DFT (PBEsol) run on In2IrLa(001) surface (space group Cmcm), film 4.1 angstroms in thickness finished: surface energy = 1.25 J/m²
HSE06 hybrid DFT run on TaNbPt2Si2 (space group Pmn21) finished: density of states within about 0.4 eV of the Fermi level = 0.389 states/eV per atom
DFT (PBEsol) run on AlGaO2 (space group R-3m), F_O, substitution level 1/14 finished: substitution energy = 0.03 eV
EAM (force field) run on Co3Mo2Pt4 (space group C2/m) finished: elastic Debye temperature = 264.2 K
SG4 run on Nb4O5 (space group P42/nmc) finished: density of states within about 0.4 eV of the Fermi level = 0.320 states/eV per atom
DFT (PBEsol) run on magnesium indium selenide (MgIn2Se4) (space group P-42m) finished: computed widest gap near the Fermi level = 1.070 eV, computed gap between filled and empty levels = 1.070 eV
PET-MAD-S 1.6+D3(BJ) (machine-learned potential) run on SrCa4S5 (space group C2/m), (110) surface, 11.4 Å film finished: surface energy = 1.32 J/m²
DFT (PBEsol) run on GeLa3Se2 (space group Immm), neutral v_La (site 2 of 2), 30-atom supercell, elemental reference states finished: formation energy = 3.91 eV
DFT (PBEsol) run on Hf6RuIn2 (space group P-62m), neutral Ru-on-Hf antisite (14-fold site), 27-atom cell, from the pure elements finished: formation energy = 0.51 eV
r2SCAN meta-GGA run on Co4Rh(10-11) surface (space group R-3m), film 8.8 angstroms in thickness finished: surface energy = 2.43 J/m²
DFT-LDA run on Cu3Ga2Y (space group Cmmm) finished: density of states within about 0.4 eV of the Fermi level = 0.371 states/eV per atom
optB88-vdW run on IrSiY2(010) surface (space group Amm2), film 4.1 angstroms in thickness (remark: doubtful: it includes the strain energy of another functional's geometry) finished: surface energy = 1.60 J/m²